With r2SCAN + SOC, we obtain for the V-Rh-Ir compound V3RhIr2 in No. 123 a magnetocrystalline anisotropy energy per unit volume of -0.032 MJ/m³ and a MCA energy of -0.0082 meV per magnetic atom.